Calculated properties

1. Al6Fe6Y (Immm, No. 71): r2SCAN (remark: metallic, and in good metals electrons carry most of the heat) B/G 1.36, longitudinal speed of sound 6.68 km/s, transverse sound velocity 4.07 km/s, Debye sound velocity vD 4.50 km/s, Debye temperature θD 553 K, glass limit of κ_lat 1.4 W/(m·K)
2. Ga5PtMg (P4/mmm, No. 123): r2SCAN Pt–Ga nearest-neighbor distance 2.60 Å, minimum Ga–Ga interatomic distance 2.75 Å, Mg–Ga nearest-neighbor distance 2.84 Å
3. CsHSO4 (P21/c, No. 14): r2SCAN shifted to the HSE06 gap refractive index n (λ → ∞) 1.53, electronic part of the relative permittivity (εel) 2.35, index of refraction at 589 nm 1.54, optical birefringence (λ → ∞) 0.016, birefringence Δn at 589 nm 0.017, Vd 81
4. C16H8BrClF3NO (P-1, No. 2): r2SCAN+rVV10 mean Bader charge on fluorine atoms -0.68 e
5. LaRhCN (P4/nmm): r2SCAN mean Bader charge on lanthanum atoms 1.67 e, mean Bader charge on rhodium atoms -0.03 e, mean Bader charge on carbon atoms -0.01 e, mean Bader charge on nitrogen atoms -1.63 e
6. CoRu2Ga3 (P4/mmm): r2SCAN formation energy from the elements -0.28 eV atom⁻¹
7. MgHg (Pm-3m): r2SCAN mean Bader charge on magnesium atoms 1.56 e, mean Bader charge on mercury atoms -1.56 e
8. Cs3Al2Bi3 (P21/m): r2SCAN+rVV10 mean Bader charge on cesium atoms 0.69 e, mean Bader charge on aluminum atoms 1.36 e, mean Bader charge on bismuth atoms -1.60 e
9. SnCaBaSb2 (Cmc21, No. 36): r2SCAN+rVV10 electron DOS mass mde 0.60 mₑ, effective density of states at the conduction band edge at 300 K 1.2e+19 cm^-3, energy offset of the second conduction band from the first 0.34 eV, effective mass of holes 0.35 mₑ, mh* (DOS) 0.90 mₑ, Nv at 300 K 2.1e+19 cm^-3
10. CuRb2Cl2F2 (I4/mmm, No. 139): r2SCAN+U 2p orbital population per F atom (occupied states) 5.8, occupied F 2p band centre relative to the VBM -1.91 eV
11. IrSrF6 (R-3, No. 148): r2SCAN single-crystal elastic constant C15 -6.5 GPa
12. PdSc3O (Cmcm, No. 63): r2SCAN electronic density of states at the Fermi level N(EF) 0.77 per eV per atom
13. CsV3F9 (P6/mmm): r2SCAN+U color coordinate L* 22, CIELAB a* -1, b* -5, C* 5
14. Ir4VY2Si3 (P-4m2, No. 115): r2SCAN site-resolved magnetic moment (Y) 0.05 μ_B, site-resolved magnetic moment (V) 0.85 μ_B
15. CHN5O2 (P21, No. 4): r2SCAN+rVV10 shifted to the HSE06 gap refractive index n (λ → ∞) 1.74, electronic part of the relative permittivity (εel) 3.04, index of refraction at 589 nm 1.78, optical birefringence (λ → ∞) 0.116, birefringence Δn at 589 nm 0.126, Vd 30
16. Ga2SeS2 (Imm2, No. 44): r2SCAN mean atomic volume 23.0 Å³ per atom
17. ZnIr2RuMg2Y3 (Amm2, No. 38): r2SCAN real part of the dielectric constant at a wavelength of 633 nm -0.65, optical dielectric constant (imaginary part, 633 nm) 25
18. MnYGe3 (P63/mmc, No. 194): r2SCAN electronic density of states at the Fermi level N(EF) 0.41 per eV per atom
19. VTl4Cl7 (C2/m, No. 12): r2SCAN+U+rVV10 6s orbital population per Tl atom (occupied states) 1.9, occupied Tl 6s band centre relative to the VBM -3.29 eV, 6p orbital population per Tl atom (occupied states) 0.8, 3d orbital population per V atom (occupied states) 3.4, occupied V 3d band centre relative to the VBM -2.27 eV, 3p orbital population per Cl atom (occupied states) 5.4
20. Ni3Tl2F8 (C2/m, No. 12): r2SCAN+U 6s orbital population per Tl atom (occupied states) 1.9, occupied Tl 6s band centre relative to the VBM -2.10 eV, 6p orbital population per Tl atom (occupied states) 0.4, occupied Tl 6p band centre relative to the VBM -3.03 eV, 3d orbital population per Ni atom (occupied states) 8.1, occupied Ni 3d band centre relative to the VBM -2.12 eV
21. Ga3ZnBa (I4mm, No. 107): r2SCAN color coordinate L* 80, CIELAB a* 2, b* 1, C* 3
22. RuNiCr2 (I4/mmm, No. 139): r2SCAN formation energy from the elements 0.08 eV atom⁻¹
23. CeNa2Br6 (R-3, No. 148): r2SCAN+rVV10 Ce–Br nearest-neighbor distance 2.79 Å, Na–Br nearest-neighbor distance 2.94 Å
24. ZnNi4La (P-6m2, No. 187): r2SCAN formation energy from the elements -0.29 eV atom⁻¹
25. AlPS4 (I222, No. 23): GW (G₀W₀@r2SCAN) computed min. direct gap 4.80 eV, Z factor at the valence band edge 0.78, quasiparticle residue at the bottom of the conduction band 0.80
26. Co4Zr3Hf (Pmmm, No. 47): r2SCAN G-modulus 71.4 GPa, E-modulus 182 GPa, Poisson's ratio 0.28, D_calc 8.72 g/cm^3, hydrostatic bulk modulus 137 GPa, elastic anisotropy (universal index) 0.01
27. HgCsAsO4 (P-1, No. 2): r2SCAN energy above the convex hull 0.0 meV per atom, energy of cohesion 3.52 eV atom⁻¹, D_calc 5.68 g/cm^3, ΔHf (incl. SOC) -1.324 eV atom⁻¹
28. Mn3Zn5 (Cmmm): r2SCAN + spin-orbit coupling magnetization due to electron spin 0.39 T
29. C4H6N2O3 (P212121, No. 19): r2SCAN+rVV10 H–O nearest-neighbor distance 1.04 Å, C–H nearest-neighbor distance 1.08 Å, C–O nearest-neighbor distance 1.22 Å, O–N nearest-neighbor distance 1.26 Å, minimum N–N interatomic distance 1.27 Å
30. ZrSnBr6 (C2/m): r2SCAN+rVV10 computed min. direct gap 2.03 eV, computed band-gap energy (incl. SOC) 1.96 eV
31. C20H28N6O6S2 (P-1): r2SCAN+rVV10 shifted to the HSE06 gap direct-transition absorption onset at α = 1 × 10⁴ cm⁻¹ 3.82 eV, computed absorption edge offset above Eg 0.01 eV, direct-transition absorption onset at α = 10 × 10⁴ cm⁻¹ 4.23 eV, α_direct at λ = 589 nm 0.00 per μm, ideal solar cell efficiency η (thickness L = 0.5 μm, direct absorption) 0.2 %
32. Ca2Bi3 (Immm): r2SCAN+rVV10 density of states at the Fermi energy including spin-orbit interaction 0.47 per eV per atom